Formula  Space group  Theory  Imaginary part of the interband dielectric function at 0.5 eV  Imaginary part of the interband dielectric function at 0.75 eV  Imaginary part of the interband dielectric function at 1 eV  Imaginary part of the interband dielectric function at 1.25 eV  Imaginary part of the interband dielectric function at 1.5 eV  Imaginary part of the interband dielectric function at 2 eV
monoclinic Sc5GeSe5  C2/m  DFT (r2SCAN)  3.0  3.8  2.1  3.6  6.2  7.1
tetragonal CuTiSi2  I4/mmm  DFT (r2SCAN)  34  30  28  33  37  24